Calculated properties

compound & space group & theory & ΔE$_{mix}$ vs. C2/m Cs$_{2}$Cd$_{2}$OSe$_{2}$ and C2/m Rb$_{2}$Cd$_{2}$OSe$_{2}$ [meV per atom] \\
\hline
Cs$_{3}$RbCd$_{4}$O$_{2}$Se$_{4}$ & P1 & HSE06 & 1.445 \\